Simulation summary

- RhAg<sub>3</sub>Zn<sub>4</sub>(110) surface [P4/mmm, #123], t<sub>film</sub> = 8.6 Å: HSE06 calculated band gap 0.00 eV
- In<sub>2</sub>GaAs<sub>2</sub>Sb(10-10) surface [P-3m1, #164], t<sub>film</sub> = 3.4 Å: PBEsol calculated band gap 0.00 eV
- Pt<sub>4</sub>NiAu [P4/mmm, #123]: PBEsol calculated band gap 0.00 eV
- ZrW2MoN2 [P4mm]: rev-vdW-DF2 calculated band gap 0.00 eV